First-principles data

AgNaO (space group F-43m), (1 1 0) slab, 8.1 Å film by GGA-PBE → ionization potential 3.50 eV
PdPtSi (space group I-4m2), (1 0 0) slab, 12.1 Å film by GGA-PBEsol → surface energy 1.47 J m-2
Ga3P2As (space group P3m1) by HSE06@PBE → calculated bandgap 2.04 eV
ordered Sn0.25Ge0.75 (space group R3m), substitutional Sb on the Ge site (next to 4 Ge), under +0.5% of biaxial strain in the (0001) plane ({111} on the underlying cubic axes), 1 in 21 by MS2 (remark: doubtful: it includes the strain energy of another functional's geometry) → energy of substitution 0.60 eV
ordered InAs0.75P0.25 (space group Cm) by GFN1-xTB (tight binding) → enthalpy of mixing ΔH_mix from the P63mc end members InP and InAs -16.53 meV/atom
Al2PAs (space group R3m), (11-20) surface, 6.0 Å film by GGA-PBE → surface energy 0.84 J m-2
W3Ge2Si4 (space group C2/m), (1 0 0) slab, 4.0 Å film by GGA-PBE → surface energy 1.96 J m-2
Al4Ni3Mn (space group P4/mmm), substitutional Ge on the Al site (8-fold site), 6.25% Ge by GGA-PBEsol → a-axis length 2.820 Å, length of lattice vector c 12.02 Å, average nearest-neighbor distance at the 8-coordinate dopant site 2.456 Å, relative change in mean atomic volume 0.106 %